Computed values

## Ti4PtZn in Cmmm
PET-OMAD-S (machine-learned potential) results
ΔEf: -0.45 eV/atom

## NbPtS2Se2 in P-3m1
HSE06+D3(BJ) results
ΔEf: -0.77 eV/atom